Calculations on the reaction Si(SiH3)F2-SiH3 + HF2⁻ (Si-Si cleavage, aqueous, Si cluster model) (extra explicit waters: 6, etchant: 1 M, mechanism: associative) with LC-ωPBE-D3(BJ)/SMD//B3LYP-D4 (remark: this method missed its lab check; no saddle was found, so a constrained structure stands in for it) yield a ΔG(TS3) vs. separated reactants, Si–Si bond breaking, T = 25 °C of 65.9 kJ/mol. Calculations on the aqueous cleavage of the Si-C bond of SiF3-C(SiH3)3 (a cluster model of SiC or SiCO) by F⁻ (3 further explicit waters, etchant at 1 mol/L, associative path) with PBE0-D3(BJ)/SMD//B3LYP-D4 (remark: this method missed its lab check; no saddle was found, so a constrained structure stands in for it) yield a Gibbs energy of the third transition state relative to the separated reactants (Si-C breaks, 25 °C) of 81.6 kJ/mol. With PBE0-D3(BJ)/SMD//B3LYP-D4, we obtain for the Si-C hydrolysis step in acidic wet etching of low-k OSG (modeled by the Si(OH)3-CH3 cluster) with aqueous H3O⁺ (6 extra explicit H2O, [etchant] = 1 M, dissociative mechanism) (remark: this method missed its lab check; no saddle was found, so a constrained structure stands in for it; probably too high, as the hydronium must stay beside the bond) a free energy of TS3 with respect to the isolated reactants at 25 °C for Si–O bond formation with 3 hydrogen transfers of 140.2 kJ/mol. With ωB97M-V/SMD//B3LYP-D4, we obtain for HO2⁻-induced Ti–O scission in Ti(OH)3-OTi(OH)3 (a cluster mimicking TiO2) in aqueous medium via a pathway that preserves the reagent's O–O bond (1 M etchant, 3 more waters treated explicitly, bond from the metal to the incoming group forms first) (remark: this method missed its lab check; in ωB97M-V/SMD it lies below a neighboring minimum, so is no barrier from that side; includes the metal's uptake of water; the metal may hold too few waters; forms with a further bridge, which can be much lower, were left out) a Gibbs free energy of TS3 (H transfer) relative to the separated reactants at 25 °C of -49.8 kJ/mol.